DFT results

| formula | system | theory | remark | integral reaction energy at this coverage, averaged from zero coverage [eV] |
|---|---|---|---|---|
| Cl adsorbed on clean Si(100)-p(2×2) with tilted dimers, 8.5 atoms/nm² | reaction Cl(g) → Cl(surface), 1.18 nm² surface cell | rev-vdW-DF2//r2SCAN+rVV10 | r2SCAN+rVV10 missed its lab check on metals; a rebuilt layer, which a real surface needn't reach | -3.69 |
| chlorine-modified amorphous HfO2 in which 5.0 out of 6.7 OH per nm² have been substituted by Cl | reaction OH(surface) + 1/2 Cl2(g) → Cl(surface) + 1/2 O2(g) + 1/2 H2(g), 1.20 nm² surface cell | rev-vdW-DF2//r2SCAN+rVV10 | not checked against measurements; a rebuilt layer, which a real surface needn't reach; one patch of a glass that a learned potential made | 1.33 |